According to CCSD(T)//ωB97X-D3(BJ), gaseous SiPh(OMe) (name: methoxo(phenyl)silicon) (remark: not checked against measurements) has an ionization energy without geometry relaxation of 8.26 eV, an ionization energy (adiabatic) of 7.78 eV, a vertical electron affinity (VEA) of 0.34 eV, an adiabatic electron affinity Eea of 0.53 eV and a vertical electron detachment energy of the anion of 0.61 eV.

According to ωB97M-V//ωB97X-D3(BJ), gaseous Fe(C4H6)(CO)3 (name: (butadiene)tricarbonyliron) (remark: not checked against measurements) has an ionization energy without geometry relaxation of 7.98 eV and an ionization energy (adiabatic) of 7.27 eV.

At the ωB97M-V//ωB97X-D3(BJ) level, gaseous Si(NiPr2) (name: (diisopropylamido)silicon) (remark: not checked against measurements) shows an ionization energy without geometry relaxation of 6.05 eV and an ionization energy (adiabatic) of 5.66 eV.

According to ωB97M-V//ωB97X-D3(BJ), gaseous V(SiH3)Cl3 (name: trichloro(silyl)vanadium) (remark: not checked against measurements) has an ionization energy without geometry relaxation of 8.92 eV, an IE_ad (rearranged cation structure) of 7.40 eV, a vertical electron affinity (VEA) of 3.00 eV, an adiabatic electron affinity Eea of 3.68 eV and a vertical electron detachment energy of the anion of 4.17 eV.

According to B2GP-PLYP-D3(BJ)//ωB97X-D3(BJ), gaseous CoCp(CNMe) (name: (cyclopentadienyl)(methyl isocyanide)cobalt) has an ionization energy without geometry relaxation of 6.71 eV.

According to r²SCAN-D4//ωB97X-D3(BJ), gaseous Zn(OSiH3) (name: (siloxo)zinc) (remark: not checked against measurements) has an ionization energy without geometry relaxation of 9.07 eV, a vertical electron affinity (VEA) of 1.83 eV, an adiabatic electron affinity Eea of 2.05 eV and a vertical electron detachment energy of the anion of 2.46 eV.

At the r²SCAN-D4//ωB97X-D3(BJ) level, gaseous WH2Cl4 (name: tetrachlorodihydridotungsten) (remark: not checked against measurements) shows an ionization energy without geometry relaxation of 9.84 eV, an IE_ad (rearranged cation structure) of 7.62 eV, a vertical electron affinity (VEA) of 2.81 eV, an adiabatic electron affinity Eea of 3.17 eV and a vertical electron detachment energy of the anion of 3.43 eV.

According to r²SCAN-D4//ωB97X-D3(BJ), gaseous MoO(OMe) (name: methoxooxomolybdenum) (remark: not checked against measurements) has an ionization energy without geometry relaxation of 7.89 eV, an ionization energy (adiabatic) of 7.75 eV, a vertical electron affinity (VEA) of 0.66 eV, an adiabatic electron affinity Eea of 0.73 eV and a vertical electron detachment energy of the anion of 0.72 eV.

According to B2GP-PLYP-D3(BJ)//ωB97X-D3(BJ), gaseous AlMe(SiH3) (name: methyl(silyl)aluminium) (remark: not checked against measurements) has an ionization energy without geometry relaxation of 7.00 eV, an ionization energy (adiabatic) of 6.14 eV, a vertical electron affinity (VEA) of 0.79 eV, an adiabatic electron affinity Eea of 1.24 eV and a vertical electron detachment energy of the anion of 1.59 eV.

At the ωB97M-V//ωB97X-D3(BJ) level, gaseous ZrCpCl2 (name: dichloro(cyclopentadienyl)zirconium) (remark: not checked against measurements) shows an ionization energy without geometry relaxation of 6.97 eV and an ionization energy (adiabatic) of 6.91 eV.

According to B2GP-PLYP-D3(BJ)//ωB97X-D3(BJ), gaseous AlClI (name: chloroiodoaluminium) (remark: not checked against measurements) has an ionization energy without geometry relaxation of 8.28 eV, a vertical electron affinity (VEA) of 1.81 eV, an adiabatic electron affinity Eea of 2.42 eV and a vertical electron detachment energy of the anion of 2.86 eV.

According to B2GP-PLYP-D3(BJ)//ωB97X-D3(BJ), gaseous Ga(EtCp) (name: (ethylcyclopentadienyl)gallium) (remark: not checked against measurements) has an ionization energy without geometry relaxation of 8.46 eV and an ionization energy (adiabatic) of 7.82 eV.

According to ωB97M-V//ωB97X-D3(BJ), gaseous Hf(NH2)3 (name: triamidohafnium) (remark: not checked against measurements) has an ionization energy without geometry relaxation of 5.91 eV, an ionization energy (adiabatic) of 5.76 eV, a vertical electron affinity (VEA) of 0.07 eV, an adiabatic electron affinity Eea of 0.20 eV and a vertical electron detachment energy of the anion of 0.38 eV.

At the ωB97M-V//ωB97X-D3(BJ) level, gaseous Co(EtCp) (name: (ethylcyclopentadienyl)cobalt) shows an ionization energy without geometry relaxation of 6.53 eV and an ionization energy (adiabatic) of 6.50 eV.

According to CCSD(T)//ωB97X-D3(BJ), gaseous NH2 (name: amino radical) (remark: not checked against measurements) has an ionization energy without geometry relaxation of 12.04 eV, a vertical electron affinity (VEA) of 0.71 eV, an adiabatic electron affinity Eea of 0.72 eV and a vertical electron detachment energy of the anion of 0.71 eV.

According to PBE0-D3(BJ)//ωB97X-D3(BJ), gaseous W(O)Me (name: methyloxotungsten) (remark: not checked against measurements) has an ionization energy without geometry relaxation of 8.04 eV, an ionization energy (adiabatic) of 7.52 eV, a vertical electron affinity (VEA) of 1.16 eV, an adiabatic electron affinity Eea of 1.18 eV and a vertical electron detachment energy of the anion of 1.20 eV.

According to PBE0-D3(BJ)//ωB97X-D3(BJ), gaseous BHBr (name: bromohydridoboron) (remark: not checked against measurements) has an ionization energy without geometry relaxation of 8.68 eV, a vertical electron affinity (VEA) of 0.35 eV, an adiabatic electron affinity Eea of 0.73 eV and a vertical electron detachment energy of the anion of 1.41 eV.

According to B2GP-PLYP-D3(BJ)//ωB97X-D3(BJ), gaseous Ge(OEt)4 (name: tetraethoxygermane) (remark: not checked against measurements) has an ionization energy without geometry relaxation of 9.88 eV and an ionization energy (adiabatic) of 9.22 eV.

At the ωB97M-V//ωB97X-D3(BJ) level, gaseous GeOCl (name: chlorooxogermanium) (remark: not checked against measurements; spin-contaminated) shows an ionization energy without geometry relaxation of 10.51 eV.

At the PBE0-D3(BJ)//ωB97X-D3(BJ) level, gaseous P(CF3)2 (name: bis(trifluoromethyl)phosphorus) (remark: not checked against measurements) shows an ionization energy without geometry relaxation of 10.77 eV, an IE_ad (rearranged cation structure) of 8.58 eV, a vertical electron affinity (VEA) of 2.40 eV, an adiabatic electron affinity Eea of 2.65 eV and a vertical electron detachment energy of the anion of 2.92 eV.

According to ωB97M-V//ωB97X-D3(BJ), gaseous AlH2(OSiH3) (name: dihydrido(siloxo)aluminium) (remark: not checked against measurements) has an ionization energy without geometry relaxation of 10.65 eV, an ionization energy (adiabatic) of 10.32 eV, an adiabatic electron affinity Eea of 0.23 eV and a vertical electron detachment energy of the anion of 1.10 eV.

At the CCSD(T)//ωB97X-D3(BJ) level, gaseous Rh(allyl)2 (name: bis(allyl)rhodium) (remark: not checked against measurements) shows an ionization energy without geometry relaxation of 7.27 eV, an ionization energy (adiabatic) of 6.27 eV, a vertical electron affinity (VEA) of 1.31 eV, an adiabatic electron affinity Eea of 1.62 eV and a vertical electron detachment energy of the anion of 1.77 eV.

At the PBE0-D3(BJ)//ωB97X-D3(BJ) level, gaseous Y(OMe)2 (name: dimethoxoyttrium) (remark: not checked against measurements) shows an ionization energy without geometry relaxation of 5.56 eV, an ionization energy (adiabatic) of 5.47 eV, a vertical electron affinity (VEA) of 0.64 eV, an adiabatic electron affinity Eea of 0.70 eV and a vertical electron detachment energy of the anion of 0.72 eV.

At the CCSD(T)//ωB97X-D3(BJ) level, gaseous GaCl3(C2H4) (name: trichloro(ethylene)gallium) (remark: not checked against measurements) shows an ionization energy without geometry relaxation of 11.38 eV, an adiabatic electron affinity Eea of 2.04 eV and a vertical electron detachment energy of the anion of 3.35 eV.

At the ωB97M-V//ωB97X-D3(BJ) level, gaseous ZnHPh (name: hydrido(phenyl)zinc) (remark: not checked against measurements) shows an ionization energy without geometry relaxation of 9.01 eV and an ionization energy (adiabatic) of 8.74 eV.

According to ωB97M-V//ωB97X-D3(BJ), gaseous GaH2(PH3) (name: dihydrido(phosphine)gallium) (remark: not checked against measurements) has an ionization energy without geometry relaxation of 6.69 eV, an ionization energy (adiabatic) of 5.88 eV, a vertical electron affinity (VEA) of 0.45 eV, an adiabatic electron affinity Eea of 1.00 eV and a vertical electron detachment energy of the anion of 1.34 eV.

According to PBE0-D3(BJ)//ωB97X-D3(BJ), gaseous SiHFClBr (name: bromochlorofluorosilane) has an ionization energy without geometry relaxation of 11.22 eV and an ionization energy (adiabatic) of 10.81 eV.

At the r²SCAN-D4//ωB97X-D3(BJ) level, gaseous CrI3 (name: chromium triiodide) (remark: not checked against measurements; includes a large, rough spin-orbit shift; an electronic state is unsure) shows an ionization energy without geometry relaxation of 8.36 eV.

According to CCSD(T)//ωB97X-D3(BJ), gaseous ScOF (name: fluorooxoscandium) (remark: not checked against measurements) has an ionization energy without geometry relaxation of 10.17 eV, an ionization energy (adiabatic) of 9.46 eV, a vertical electron affinity (VEA) of 1.19 eV, an adiabatic electron affinity Eea of 1.30 eV and a vertical electron detachment energy of the anion of 1.31 eV.

According to CCSD(T)//ωB97X-D3(BJ), gaseous MgCl(OiPr) (name: chloro(isopropoxo)magnesium) (remark: not checked against measurements) has an ionization energy without geometry relaxation of 9.84 eV, an ionization energy (adiabatic) of 9.31 eV, a vertical electron affinity (VEA) of 0.21 eV, an adiabatic electron affinity Eea of 0.73 eV and a vertical electron detachment energy of the anion of 1.62 eV.

According to PBE0-D3(BJ)//ωB97X-D3(BJ), gaseous HfOCl (name: chlorooxohafnium) (remark: not checked against measurements) has an ionization energy without geometry relaxation of 7.85 eV, an ionization energy (adiabatic) of 7.71 eV, a vertical electron affinity (VEA) of 1.76 eV, an adiabatic electron affinity Eea of 1.79 eV and a vertical electron detachment energy of the anion of 1.91 eV.

According to ωB97M-V//ωB97X-D3(BJ), gaseous SiI(OMe)2 (name: iododimethoxosilicon) (remark: not checked against measurements) has an ionization energy without geometry relaxation of 7.73 eV, an ionization energy (adiabatic) of 6.45 eV, a vertical electron affinity (VEA) of 1.33 eV, an adiabatic electron affinity Eea of 2.50 eV and a vertical electron detachment energy of the anion of 3.18 eV.